Calculated properties

crystal; space group; case; theory; result
Zr5Pb3Si; P63/mcm; -; r2SCAN; cell volume per atom 22.0 Å^3/atom
CuCd2InS4; Pmn21; -; HSE06; calculated band gap 1.53 eV
Mg2Ga2Se3S2; P-3m1; -; HSE06; calculated band gap 1.59 eV
Hf(CN2)2 (hafnium carbodiimide); Pbcn, no. 60; -; r2SCAN; heat of formation -0.63 eV/atom
Pd8TlTe2; C2/m; -; r2SCAN; "specific surface energy of the easiest face in its most favourable termination 0.55 J m⁻²; work function Φ for the most stable facet and termination 4.67 eV"
Mg6VO8; Fm-3m, no. 225; -; r2SCAN+U; "elastic shear modulus 95 GPa; Young modulus 235 GPa"
Tm2InTe; R-3m; -; r2SCAN; "density 8.54 g/cm^3; ΔE vs. competing phases 82 meV per atom; total DOS at the Fermi energy 0.35 per eV per atom"
Ti3Os2; P4/mmm; -; r2SCAN; "maximum local magnetic moment 0.79 μB; Js 0.03 T; magnitude of the spin polarisation of the Fermi-level density of states 28 %; magnetic energy difference ΔE = E_other − EFM (lowest-energy other order) -15 meV per magnetic atom"
Zr2Se3; C2/m; -; r2SCAN; bulk modulus 71 GPa
Pb4(CO3)Cl6·H2O; P21/m, no. 11; (110)-oriented surface; HSE06, as a correction to r2SCAN+rVV10; "HSE06 ionization potential 7.73 eV; E_vac − EC (HSE06) 3.19 eV"
LaMo2SbO9; C2/c, no. 15; -; HSE06; "calculated Eg^dir 4.54 eV; calculated Eg (with SOC) 4.48 eV; density 4.39 g/cm^3; ΔE vs. competing phases -31 meV per atom"
In12RhV3O28; P1; -; r2SCANh; cell volume per atom 11.8 Å^3/atom
CuGeSiAs3; Cm, no. 8; -; HSE06; calculated band gap 0.00 eV
SrCaSn; Pnma, no. 62; -; r2SCAN+rVV10; "elastic shear modulus 22 GPa; Young modulus 54 GPa"
CaPdPb; Pnma, no. 62; (210)-oriented surface; RPBE; *CO adsorption energy ΔE from RPBE -0.81 eV
ZrTiAg; I4mm, no. 107; (107)-oriented surface; r2SCAN; surface energy 1.72 J m⁻²